Calculated properties

r²SCAN gives Sr2AuZn2 [Amm2] a shortest Au–Zn bond length of 2.71 angstrom, a shortest Zn–Zn distance of 2.77 angstrom, a shortest Sr–Zn bond length of 3.20 angstrom and a shortest Sr–Au bond length of 3.22 angstrom.